Simulation summary

We ran DFT-r2SCAN on GdAgSeS in P21 and found that its electron DOS effective mass is 0.42 m0, its conduction band effective density of states N_c at room temperature is 6.8e+18 per cm³, its energy distance to the next-lowest conduction band with the same spin orientation is 0.24 eV, its hole eff. mass is 0.65 m0, its DOS effective mass m*_DOS (holes) is 0.63 m0 and its effective density of states at the valence band edge at room temperature is 1.2e+19 per cm³.

We ran DFT-r2SCAN on ZnCm6Si2S14 in P3 and found that its electron DOS effective mass is 1.6 m0, its conduction band effective density of states N_c at room temperature is 5.1e+19 per cm³, its energy distance to the next-lowest conduction band with the same spin orientation is 0.18 eV, its E_CBM(opposite spin) − E_CBM is 0.02 eV, its hole eff. mass is 3.7 m0 and its DOS effective mass m*_DOS (holes) is 6.1 m0.

When ε-VO(PO4) in Cc is calculated with DFT-r2SCAN, the electron DOS effective mass is 2.9 m0, the conduction band effective density of states N_c at room temperature is 1.2e+20 per cm³, the energy separation to the next conduction band is 0.08 eV, the hole eff. mass is 3.0 m0, the DOS effective mass m*_DOS (holes) is 5.8 m0 and the effective density of states at the valence band edge at room temperature is 3.5e+20 per cm³.

When Ca2HfMoO6 in P21/c is calculated with r2SCAN+U, the electron DOS effective mass is 13 m0, the conduction band effective density of states N_c at room temperature is 1.2e+21 per cm³, the energy distance to the next-lowest conduction band with the same spin orientation is 0.00 eV, the hole eff. mass is 4.6 m0, the DOS effective mass m*_DOS (holes) is 7.8 m0 and the effective density of states at the valence band edge at room temperature is 5.4e+20 per cm³.

We ran DFT-r2SCAN on KLiMgS2 in I-4m2 and found that its electron DOS effective mass is 0.32 m0, its conduction band effective density of states N_c at room temperature is 4.6e+18 per cm³, its energy separation to the next conduction band is 0.79 eV, its hole eff. mass is 1.3 m0, its DOS effective mass m*_DOS (holes) is 3.3 m0 and its effective density of states at the valence band edge at room temperature is 1.5e+20 per cm³.

When LaCu2PuO2Te2 in P4mm is calculated with DFT-r2SCAN, the electron DOS effective mass is 18 m0, the conduction band effective density of states N_c at room temperature is 2e+21 per cm³, the energy distance to the next-lowest conduction band with the same spin orientation is 0.07 eV, the hole eff. mass is 0.94 m0, the DOS effective mass m*_DOS (holes) is 2.6 m0 and the effective density of states at the valence band edge at room temperature is 1.1e+20 per cm³.

We ran DFT-r2SCAN on K2Cd(O2)(SeO4)2 in P-1 and found that its electron DOS effective mass is 11 m0, its conduction band effective density of states N_c at room temperature is 8.8e+20 per cm³, its energy distance to the next-lowest conduction band with the same spin orientation is 0.01 eV, its E_CBM(opposite spin) − E_CBM is 1.56 eV, its hole eff. mass is 8.7 m0 and its DOS effective mass m*_DOS (holes) is 5.3 m0.

When RbCuF3 in P4/mbm is calculated with DFT-r2SCAN, the electron DOS effective mass is 5.9 m0, the conduction band effective density of states N_c at room temperature is 3.6e+20 per cm³, the energy distance to the next-lowest conduction band with the same spin orientation is 0.04 eV, the hole eff. mass is 4.7 m0, the DOS effective mass m*_DOS (holes) is 10 m0 and the effective density of states at the valence band edge at room temperature is 8.4e+20 per cm³.